{"compound": "tetragonal Ga3AsSb2", "space_group": "I-4m2", "method": "r²SCAN", "lowest q = 0 optical phonon frequency ν_opt (minus sign if imaginary) [cm^-1]": 56.89}